Simulation summary

Formula & Theory & Shortest bond from adsorbate Al to surface Rh [Å] & Shortest bond from adsorbate Al to surface Al [Å] & Al-C bond length within the adsorbate [Å] & Longest C-C bond length within the adsorbate [Å] \\
\hline
Al(CH$_{3}$CH(CH$_{2}$)CH$_{3}$) adsorbed on Al/Rh-terminated RhAl(110) & rev-vdW-DF2 & 2.46 & 2.91 & 1.97 & 1.54 \\